According to GFN1-xTB (tight binding), rock-salt CTi (-0.75% biaxial strain in the (001) plane) has a frequency of the lowest Γ-point optical mode (negative values denote imaginary frequencies) of 361.1 cm-1.
At the optB88-vdW level, CsCl-type OsSi (+3% shear strain between [110] and [001]) shows a frequency of the lowest Γ-point optical mode (negative values denote imaginary frequencies) of 177.6 cm-1.
At the MACE-MPA-0 (machine-learned potential) level, orthorhombic O8Si2SnTi [#47] shows a frequency of the lowest Γ-point optical mode (negative values denote imaginary frequencies) of -134.4 cm-1.
According to PBEsol+D3, trigonal ordered MgS0.75Te0.25 [#156] has a frequency of the lowest Γ-point optical mode (negative values denote imaginary frequencies) of 41.24 cm-1.
According to CHGNet 0.3.0 (machine-learned potential), HfGeO4 [I-4m2] has a frequency of the lowest Γ-point optical mode (negative values denote imaginary frequencies) of 110.6 cm-1.
At the MACE-MPA-0 (machine-learned potential) level, trigonal Cd2S3SeZn2 [#156] shows a frequency of the lowest Γ-point optical mode (negative values denote imaginary frequencies) of 31.84 cm-1.
At the PET-OMAD-S (machine-learned potential) level, hexagonal B3N8Nb3 [#174] shows a frequency of the lowest Γ-point optical mode (negative values denote imaginary frequencies) of -301.6 cm-1.
At the PET-OMat-S (machine-learned potential) level, trigonal Ge7Si5 [#156] shows a frequency of the lowest Γ-point optical mode (negative values denote imaginary frequencies) of 45.22 cm-1.